compound & space group & system & method & remark & result & expt. \\
\hline
H-Si(100)(2×1) with one Si-H bond on each dimer atom & - & one impact of a neutral 25 eV Xe atom, incident along the surface normal, on a trajectory passing 1.92 Å from the Si atom 1.2 Å below the top and 0.14 Å from the Si atom 2.5 Å below the top, substrate at 0 K, depth measured down from the topmost host atom, negative above it & r2SCAN molecular dynamics & one trajectory, not a mean & projectile kinetic energy Ek at time 63.9 fs 15.38 eV; projectile kinetic energy Ek at time 68.3 fs 13.17 eV; projectile kinetic energy Ek at time 162.4 fs 3.08 eV; projectile kinetic energy Ek at time 279 fs 0.44 eV; projectile kinetic energy Ek at time 404.4 fs 0.06 eV; projectile kinetic energy Ek at time 571.6 fs 0.25 eV & - \\
hydroxylated α-cristobalite SiO₂(101) with 4.9 single silanols per nm² & - & reaction O-Y(MeCp)2* + O3 → O-Y(MeCp)(MeCpO3)* (oxidant's insertion; following O-H* + Y(MeCp)3 → O-Y(MeCp)2* + MeCpH; the grafted Y is bonded to one O and one OH of the surface), 1.63 nm² slab cell & HSE06-D3(BJ)//r2SCAN+rVV10 & not checked against measurements; an electron probably moves on adsorption; its electronic state is in doubt; the surface has already gained unpaired spins & adsorption energy prior to reaction, negative for binding -0.50 eV & - \\
hydroxylated monoclinic HfO2(-111), with 2.3 terminal OH, 2.3 bridging OH and 2.3 H2O per nm² & - & one impact of a neutral 50 eV Ar atom, incident along the surface normal, on a trajectory passing 1.16 Å from the H atom 0.2 Å above the top and 1.18 Å from the O atom 0.3 Å below the top, substrate at 0 K, at the moment of maximum force on the projectile & r2SCAN & not checked against measurements; one trajectory, not a mean & potential energy referenced to the undisturbed surface and a distant projectile 28.17 eV & - \\
copper solute at the Σ3[11̄0](111) symmetrical tilt grain boundary in body-centered cubic tantalum & - & 1 solute atom per 0.76 nm² & RPBE & only its sign in r2SCAN was checked against measurements & change in ideal work of separation per segregant atom, Rice-Wang thermodynamic model, segregant at its most favourable site on either fracture surface (negative if embrittling) -0.15 eV & - \\
bare hexagonal La₂O₃(0001) surface & - & surface O atom (bonded to 2 La, and to C of the adsorbate; 0.9 Å above the adsorbate-free surface's top heavy atom) beside intact adsorbed HCOOH, 0.83 nm⁻² coverage & r2SCAN+rVV10 & at best metastable, as a reacted form is lower; a bond of the surface opens & O-La bond length (min) 2.47 Å; maximum O–La bond length 2.52 Å; O(surface)-C(adsorbate) bond distance 1.34 Å & - \\
reaction Ru(CH2CHCHCH2)(PhEt)* → Ru(CH2CHCHCH2)* + PhEt* on Ru(0001) precovered with 0.6 PhEt per nm² & - & 1.59 nm² cell, PhEt: ethylbenzene & harmonic transition-state theory on optB88-vdW//rev-vdW-DF2 & the same calculation in rev-vdW-DF2 missed its lab check on clean surfaces' barriers; a bond is so stretched that an adsorbate may be little more than its pieces; may be too fast, as any rise to the separated fragments isn't counted & log10 of the forward rate constant in s⁻¹ at 200 °C 13.0; log10 of the forward rate constant in s⁻¹ at 300 °C 13.1; log10 of the forward rate constant in s⁻¹ at 400 °C 13.1 & - \\
amorphous In-Ga oxide (In:Ga = 1:5) & - & Ga atom (bonded to 4 O at 1.84 to 1.89 Å) (the highest in coupling of 3 such), defect-free, quenched sample 3 & HSE06 on r2SCAN geometries & such values missed their lab check; a learned potential made the glass & nuclear quadrupole coupling constant C_Q of ⁷¹Ga 13.0 MHz & - \\
amorphous In-Zn-O with In:Zn = 1:5 & - & Zn atom (with a share of the trapped electrons; neighbours O at 1.92 and 1.98 Å; nearest metal Zn at 2.49 Å; 3.0 Å from the defect) at interstitial H (charge -1; as a hydroxyl; nearest metals Zn at 2.4 Å, Zn at 2.4 Å, Zn at 2.4 Å, Zn at 2.6 Å and Zn at 2.7 Å) & r2SCAN & not checked against measurements; a learned potential made the glass; metals trap two of the electrons, and in HSE06 such forms are almost never as stable as charge +1; includes a lasting rearrangement of the glass; without the cell's charged background, about 0.2 eV higher per unit of positive charge; with the core hole its sign may differ & ΔEB(Zn 1s, initial state) with respect to the pristine-film Zn average 1.53 eV; Zn 1s BE shift (initial state only, same atom, defective minus pristine) 0.47 eV & - \\
amorphous Ga-Zn-O with Ga:Zn = 5:1 & - & Ga atom (with a share of the trapped electrons; neighbours O at 1.86, 1.89 and 1.90 Å; nearest metal Ga at 2.35 Å; 1.77 Å from the defect) at an O vacancy holding one H (charge -1; as H on metal; the missing O was bonded to 3 Ga; nearest metals Ga at 1.8 Å, Ga at 1.8 Å, Ga at 1.9 Å, Zn at 3.6 Å and Ga at 3.6 Å) & r2SCAN & not checked against measurements; a learned potential made the glass; metals trap two of the electrons; without the cell's charged background, about 0.2 eV higher per unit of positive charge; with the core hole its sign may differ & ΔEB(Ga 1s, initial state) with respect to the pristine-film Ga average -0.49 eV; Ga 1s BE shift (initial state only, same atom, defective minus pristine) -0.18 eV & - \\
cubic titanium nitride (TiN) & Fm3̄m, #225 & (243) surface, unreconstructed, vicinal to Ti-terminated (111), second-lowest-energy step-edge termination (PBEsol, midway chemical potentials), least-coordinated atom Ti with 2 neighbours, stoichiometric & LDA on rescaled PBEsol geometries & not checked against measurements & work function φ 4.06 eV & TiN (Fm-3m): work function = 3.75 eV \\
monoclinic zirconium dioxide & - & fluorine–lanthanum defect pair (FO–LaZr), ground-state configuration in each charge state & r2SCAN & not checked against measurements & lowest eigenvalue of the elastic dipole tensor in charge state 0 (positive for lattice expansion) 12.1 eV; intermediate eigenvalue of the elastic dipole tensor in charge state 0 (positive for lattice expansion) 19.5 eV; largest principal value of the elastic dipole tensor in charge state 0 (positive for lattice expansion) 21.4 eV & - \\
2H-WSe2 & P63/mmc & Cl on Se's site next to Cl on Se's site, 2H polytype, at the measured lattice, charge -1, C2v but nearly D3h symmetry & HSE06 & - & average distance between the other chlorine atom of the defect pair and 3 neighboring tungsten atoms 2.529 Å; interatomic distance d_Cl–W averaged over 3 W atoms adjacent to one member of the defect's Cl pair 2.529 Å & - \\